First-principles data

The neutral Sr self-interstitial in Ba5Sr2Au2 [P-3m1] (36-atom cell, from the pure elements) was studied in r²SCAN (remark: doubtful: the cell, or its vacuum, may be too small for this result), where its defect formation enthalpy ΔH_f equals 1.27 eV.

A neutral Hf antisite on the Zr site (site 1 of 5) in HfZr5NbN7 [R3m] (42-atom cell, from the pure elements) was studied in GGA-PBEsol, where its defect formation enthalpy ΔH_f equals 0.11 eV.

A neutral vacant Cd site (site 3 of 4) in Cd4Zn3Te7 [Imm2] (28-atom cell, from the pure elements) was studied in HSE (remark: doubtful: it includes the strain energy of another functional's geometry), where its defect formation enthalpy ΔH_f equals 3.35 eV.

Within vdW-DF-cx, a neutral Y-on-Pt antisite in La2YPt2 [P4/mbm] (30-atom cell, from the pure elements) (remark: doubtful: it includes the strain energy of another functional's geometry) is found to have a defect formation enthalpy ΔH_f of 3.47 eV.

Within r²SCAN, a neutral vacant Pd site (next to 2 Mg, 8 Pd and 2 W) in MgWPd6 [P4/mmm] (32-atom cell, from the pure elements) is found to have a defect formation enthalpy ΔH_f of 2.04 eV.

A neutral Au antisite on the Hf site in HfZrAu2Ge4 [P4mm] (32-atom cell, from the pure elements) was studied in vdW-DF2 (remark: doubtful: it includes the strain energy of another functional's geometry), where its defect formation enthalpy ΔH_f equals 2.64 eV.

The neutral Ir self-interstitial in Ti6Ir5 [Cmmm] (33-atom cell, Ir-rich) was studied in r²SCAN, where its defect formation enthalpy ΔH_f equals -1.62 eV.

Within SevenNet-0 (machine-learned potential), a neutral vacant Cr site in CrNi3 [P63/mmc] (24-atom cell, Ni-rich) is found to have a defect formation enthalpy ΔH_f of 0.93 eV.

Within HSE, a neutral vacant Pd site (next to 8 Au and 4 Bi) in Pd3Au4Bi [I4/mmm] (32-atom cell, from the pure elements) (remark: doubtful: it includes the strain energy of another functional's geometry) is found to have a defect formation enthalpy ΔH_f of 0.64 eV.

A neutral vacant Se site in RbFeSe2 [C2/c] (32-atom cell, from the pure elements) was studied in HSE (remark: doubtful: it includes the strain energy of another functional's geometry), where its defect formation enthalpy ΔH_f equals 1.28 eV.

Within r²SCAN, a neutral Ti antisite on the vanadium site (site 1 of 2) in TiV5Sb2 [P-4m2] (32-atom cell, from the pure elements) is found to have a defect formation enthalpy ΔH_f of -0.06 eV.

Neutral H in an interstitial position in Mn6N [C2/m] (28-atom cell, Mn-rich) was studied in SevenNet-l3i5 (machine-learned potential), where its defect formation enthalpy ΔH_f equals 0.08 eV.

Within TM, a neutral Ti vacancy (site 2 of 2) in Hf3Ti2VN6 [P3m1] (48-atom cell, from the pure elements) (remark: doubtful: it includes the strain energy of another functional's geometry) is found to have a defect formation enthalpy ΔH_f of 3.46 eV.

A neutral Mo-on-Ag antisite in a sheet of Ag2MoBr6 (36-atom cell, from the pure elements) was studied in HSE (remark: doubtful: it includes the strain energy of another functional's geometry), where its defect formation enthalpy ΔH_f equals -1.97 eV.

Within GAM, neutral Ar in an interstitial position in HgCrF6 [R-3] (32-atom cell, from the pure elements) (remark: doubtful: it includes the strain energy of another functional's geometry) is found to have a defect formation enthalpy ΔH_f of 2.17 eV.

A neutral Pt vacancy (site 2 of 2) in Ru5Pt3 [Cmm2] (32-atom cell, Ru-rich) was studied in SOGGA (remark: doubtful: it includes the strain energy of another functional's geometry), where its defect formation enthalpy ΔH_f equals 2.50 eV.

A neutral Se vacancy (site 3 of 3) in Zr2Se3Te [C2/m] (36-atom cell, from the pure elements) was studied in r2SCAN+rVV10, where its defect formation enthalpy ΔH_f equals 3.32 eV.

Within BLYP, a neutral Cu antisite on the Hf site (8-fold site) in Hf5Cu3 [P4/mmm] (32-atom cell, Hf-rich) (remark: doubtful: it includes the strain energy of another functional's geometry) is found to have a defect formation enthalpy ΔH_f of 0.62 eV.

Within r²SCAN, a neutral Al vacancy (next to 10 Al and 2 Cr) in CrAl7 [Fm-3m] (32-atom cell, Al-rich) (remark: doubtful) is found to have a defect formation enthalpy ΔH_f of 1.02 eV.

A neutral Pt-on-Ni antisite in CoPtNiSi3 [R3m] (24-atom cell, from the pure elements) was studied in DFT-LDA (remark: doubtful: it includes the strain energy of another functional's geometry), where its defect formation enthalpy ΔH_f equals -0.08 eV.

Within GGA-PBEsol, neutral He in an interstitial position in Ag5Pb2O6 [P-31m] (39-atom cell, from the pure elements) is found to have a defect formation enthalpy ΔH_f of 0.90 eV.

Neutral F in an interstitial position in Mg5MnS6 [C2/m] (36-atom cell, from the pure elements) was studied in DFT-LDA (remark: doubtful: it includes the strain energy of another functional's geometry), where its defect formation enthalpy ΔH_f equals -1.99 eV.

A neutral vacant Zn site in Mg2Rh2Zn [P4/mbm] (40-atom cell, from the pure elements) was studied in GGA-PBEsol, where its defect formation enthalpy ΔH_f equals 2.90 eV.

The neutral Cd self-interstitial in Cd4Zn3S6Se [R3m] (42-atom cell, from the pure elements) was studied in GGA-PBEsol, where its defect formation enthalpy ΔH_f equals 2.24 eV.

A neutral vacant Hg site in LaPdHg [P31m] (27-atom cell, from the pure elements) was studied in r2SCAN+SOC (remark: doubtful: it includes the strain energy of another functional's geometry), where its defect formation enthalpy ΔH_f equals 1.80 eV.

Within HSE, a neutral vacant Ag site in AgCu7 [Cmmm] (32-atom cell, Cu-rich) (remark: doubtful: it includes the strain energy of another functional's geometry) is found to have a defect formation enthalpy ΔH_f of 1.12 eV.

The neutral S self-interstitial in HfZrSSe3 [P-3m1] (48-atom cell, from the pure elements) was studied in rVV10, where its defect formation enthalpy ΔH_f equals 0.94 eV.

The neutral Pb self-interstitial in SrCaPb2Te4 [P2/m] (32-atom cell, from the pure elements) was studied in r2SCAN+SOC (remark: doubtful: it includes the strain energy of another functional's geometry), where its defect formation enthalpy ΔH_f equals 2.26 eV.

A neutral vacant Au site (14-fold site) in CaPd4Au8 [C2/m] (26-atom cell, from the pure elements) was studied in r2SCAN+rVV10, where its defect formation enthalpy ΔH_f equals 1.02 eV.

Within PET-OMat-S (machine-learned potential), a neutral Se-on-Br antisite (site 1 of 2) in Tl2SeBr6 [I4/m] (36-atom cell, from the pure elements) is found to have a defect formation enthalpy ΔH_f of 1.39 eV.

Within vdW-DF2, neutral O in an interstitial position in strontium thioaluminate [Cccm] (28-atom cell, from the pure elements) (remark: doubtful: it includes the strain energy of another functional's geometry) is found to have a defect formation enthalpy ΔH_f of -1.23 eV.

A neutral vacant N site (site 5 of 6) in Sc5Al3N8 [P4mm] (32-atom cell, from the pure elements) was studied in rSCAN (remark: doubtful: it includes the strain energy of another functional's geometry), where its defect formation enthalpy ΔH_f equals 4.41 eV.